LuNaO₂ (space group No. 166), element: Na | PBEsol, harmonic | one-dimensional root mean square displacement of sodium atoms at 298 K (PBEsol): 0.108 Å